Q: What does r²SCAN, from the elastic constants give for RbSn [C2/c]?
A: The compressional wave speed in the polycrystal is 2.28 km/s, the polycrystalline transverse sound velocity is 1.25 km/s and the Θ_D (elastic) is 116 K.

Q: What does r²SCAN+U give for CoF6KSr [P-1]?
A: The V/N is 13.2 Å^3/atom.

Task: estimate the DFT-r2SCAN result for BaCoNi2O6 [P312].
Answer: V/N 12.8 Å^3/atom

Q: What does r²SCAN+rVV10 give for GeIn2Na2S6 [Fdd2]?
A: The ΔH_f is -0.87 eV per atom.

Task: estimate the DFT-r2SCAN result for Y3FeC2 [Pmmm].
Answer: ΔH_f -0.29 eV per atom

Q: What does r²SCAN+U give for CoF6Fe [P21/c]?
A: The V/N is 12.7 Å^3/atom.

Q: What does G₀W₀@r²SCAN, before the exciton give for BLiO2 [P41212]?
A: The calculated G₀W₀ quasiparticle gap (excitonic effects neglected) is 11.20 eV.

Q: What does DFT-r2SCAN give for NaLa2PS2 [P63/mmc]?
A: The V/N is 26.9 Å^3/atom.